Calculated properties

Task: estimate the HSE06 hybrid DFT result for a Li-on-Zn substitution in ZnCuNiSr (R3m) (substitution level 1/8) (remark: doubtful: it includes the strain energy of another functional's geometry).
Answer: substitution energy 0.73 eV

Task: estimate the MACE-MPA-0 (machine-learned potential) result for a Ge-on-Si substitution in Pd2ZrSi2 (I4/mmm) (substitution level 1/10).
Answer: substitution energy 0.49 eV

Q: What does HSE06 hybrid DFT give for a Fe-on-Cr substitution in Cr2WTa (Fm-3m) (substitution level 1/16) (remark: doubtful: it includes the strain energy of another functional's geometry)?
A: The substitution energy is -0.17 eV.

Q: What does DFT (PBEsol) give for Zn substituting for Ni in CoPd2Ni (Cmmm) (1 in 8)?
A: The substitution energy is -0.94 eV.

Q: What does PET-OMat-S (machine-learned potential) give for a Cl-on-S substitution (next to 4 Cd) in HgCd5S6 (P2) (substitution level 1/12)?
A: The substitution energy is -0.26 eV.

Task: estimate the vdW-DF2 result for a Lu-on-Y substitution in YMg2 (I4_1/amd) (substitution level 1/8) (remark: doubtful: it includes the strain energy of another functional's geometry).
Answer: substitution energy 0.13 eV

Q: What does r2SCAN meta-GGA give for Lu substituting for Cr in Cr (Im-3m) (1 in 32)?
A: The substitution energy is 2.83 eV.

Q: What does MACE-MPA-0+D3(BJ) (machine-learned potential) give for Si substituting for Ga (site 1 of 3) in In3Ga3P5As (Pm) (1 in 6)?
A: The substitution energy is 1.00 eV.

Task: estimate the DFT-LDA result for a S-on-O substitution (site 1 of 2) in SrBa2O3 (Fddd) (substitution level 1/12) (remark: doubtful: it includes the strain energy of another functional's geometry).
Answer: substitution energy 2.12 eV

Task: estimate the DFT-LDA result for a P-on-As substitution in LaAsO4 (I4_1/a) (substitution level 1/10) (remark: doubtful: it includes the strain energy of another functional's geometry).
Answer: substitution energy -4.14 eV

Q: What does DFT-LDA give for Sn substituting for Sc in Mg2ScBiO6 (R3) (1 in 7) (remark: doubtful: it includes the strain energy of another functional's geometry)?
A: The substitution energy is 4.48 eV.

Q: What does mBEEF give for In substituting for Al (site 2 of 3) in Sr2AuAg3Al4 (C222) (1 in 12) (remark: doubtful: it includes the strain energy of another functional's geometry)?
A: The substitution energy is -0.14 eV.

Q: What does HSE06 hybrid DFT give for Y substituting for Sr (site 3 of 3) in SrSiO3 (P-1) (1 in 6) (remark: doubtful: it includes the strain energy of another functional's geometry)?
A: The substitution energy is 1.34 eV.

Q: What does PET-OMat-S (machine-learned potential) give for a Zn-on-Pt substitution in PdPtHf4 (P4/mmm) (substitution level 1/4)?
A: The substitution energy is 1.81 eV.

Task: estimate the PBEsol+D3 result for an As-on-N substitution in chalcopyrite SnZnN2 (substitution level 1/16) (remark: doubtful: it includes the strain energy of another functional's geometry).
Answer: substitution energy 1.93 eV

Task: estimate the r2SCAN meta-GGA result for a Pt-on-Pd substitution in PdRu3Sc4 (P4/mmm) (substitution level 1/4).
Answer: substitution energy -0.85 eV

Q: What does r2SCAN+D3(BJ)-ATM+SOC give for a Nb-on-Sc substitution in Ag2ScSb (P4/mmm) (substitution level 1/8)?
A: The substitution energy is 2.16 eV.

Q: What does r2SCAN meta-GGA give for a W-on-Mo substitution in MoRb2O2S2 (C2/c) (substitution level 1/4) (remark: doubtful: two programs disagree under PBEsol)?
A: The substitution energy is -0.47 eV.

Task: estimate the r2SCAN+rVV10 result for La substituting for Mo in 2H-MoTe2 (P63/mmc) (1 in 8).
Answer: substitution energy 0.21 eV

Task: estimate the MACE-MPA-0 (machine-learned potential) result for a Ge-on-As substitution (4-fold site) in NiRh4La2As3 (C222) (substitution level 1/9).
Answer: substitution energy 0.17 eV

Q: What does HSE06 hybrid DFT give for a B-on-Ge substitution in monoclinic In2Ge2O7 (substitution level 1/6)?
A: The substitution energy is 1.10 eV.

Task: estimate the PET-OMat-S (machine-learned potential) result for Sc substituting for Ta in TaNb2MoS8 (P-6m2) (1 in 4) (remark: doubtful: it includes the strain energy of another functional's geometry).
Answer: substitution energy -0.22 eV

Q: What does DFT (PBEsol) give for an Ag-on-Mg substitution in Co4ScMgB4 (P4/mmm) (substitution level 1/4)?
A: The substitution energy is 1.25 eV.

Q: What does MACE-MPA-0 (machine-learned potential) give for an Au-on-Ta substitution in M-type TaGdO4 (substitution level 1/4)?
A: The substitution energy is 12.43 eV.

Task: estimate the r2SCAN meta-GGA result for a F-on-O substitution (next to 1 Hf and 2 Zr) in TiZr2HfO8 (C2/m) (substitution level 1/24) (remark: doubtful).
Answer: substitution energy 0.46 eV

Task: estimate the SevenNet-l3i5 (machine-learned potential) result for a Pb-on-Sn substitution in SnNa2Br4 (Cmmm) (substitution level 1/4).
Answer: substitution energy -0.44 eV

Task: estimate the r2SCAN meta-GGA result for Hf substituting for Sc in C15 ScAl2 (Fd-3m) (1 in 8).
Answer: substitution energy 0.13 eV

Q: What does r2SCAN meta-GGA give for a Fe-on-Cu substitution in lautite (CuAsS) (substitution level 1/8)?
A: The substitution energy is 0.37 eV.

Task: estimate the DFT (PBEsol) result for Lu substituting for Y in AlB2-type YB2 (P6/mmm) (1 in 8).
Answer: substitution energy -0.26 eV

Q: What does r2SCAN+SOC give for a vanadium-on-Ti substitution in Ti2HfB4 (Immm) (substitution level 1/10) (remark: doubtful: it includes the strain energy of another functional's geometry)?
A: The substitution energy is 0.21 eV.

Q: What does r2SCAN+D3(BJ) give for P substituting for N (next to 4 Ge) in HfGe5N8 (R-3m) (1 in 16)?
A: The substitution energy is 2.18 eV.

Task: estimate the DFT (PBEsol) result for Ru substituting for Si in C54 TiSi2 (Fddd) (1 in 24).
Answer: substitution energy 1.45 eV